Calculated properties

Within PET-OMat-S (machine-learned potential), Mg3Y3IrSi2 [P-62m, #189] is found to have an average volume per atom of 21.3 Å³/atom. Within N12-SX, Hg3PbS4 [P-43m, #215] (remark: doubtful: the cell and its end members may not have kept one structure) is found to have a HgS–PbS mixing energy (F-43m endmembers as reference) of 20.59 meV/atom.